With LDA, we obtain for Cd2SiTe4 (I-42m, tetragonal) (remark: doubtful) a hole mass (harmonic mean over directions) of 0.255 m_e. With GGA-PBEsol, we obtain for KTlInTaSe4 (I222) a volume of 30 Å³/atom.